| formula | space group | system | functional | volume [Å³ per atom] |
|---|---|---|---|---|
| CoPSe | P2_1/c | - | PET-OMAD-S (machine-learned potential) | 14 |
| SrIr2P2 | I4/mmm | - | r2SCAN | 19 |
| HfSn2PtSe8 | P2/m | - | r2SCAN+D3(BJ) | 25 |
| Ni3Ga | I4/mmm | +0.75% uniaxial strain along [110] | r2SCAN | 11 |